First-principles data

LiRuF6 (R-3) | DFT-r2SCAN | volume: 12.3 Å³/atom
InGaAl4P2As4 (Cm), +2% biaxial strain in the (100) plane | DFT-PBEsol | volume: 23.4 Å³/atom
Sc3C2 (P-3m1), at 5 GPa | DFT-r2SCAN | volume: 15.6 Å³/atom
Hf2Nb2PdIn (Pm) | WC | volume: 18.7 Å³/atom
CaScTaIr2 (I-4m2) | PET-MAD-S 1.6 (machine-learned potential) | volume: 21.0 Å³/atom
BaSi6N8O (Imm2), external pressure of 6 GPa | PET-MAD-S 1.6 (machine-learned potential) | volume: 11.5 Å³/atom
Zn2SnSe4 (I-42m) | DFT-PBEsol | volume: 24.9 Å³/atom
In4Al3PAs6 (R3m) | TM | volume: 25.2 Å³/atom
ordered Sn0.5Si0.25Ge0.25O2 (I-4m2) | DFT (LDA) | volume: 11.0 Å³/atom
Mn6AlGa2Si3 (Immm) | DFT-PBEsol | volume: 11.9 Å³/atom
ScTaO4 (C2/m) | MACE-MPA-0 (machine-learned potential) | volume: 14.0 Å³/atom
Au3SbSe4 (I-42m) | PET-OMat-S (machine-learned potential) | volume: 27.9 Å³/atom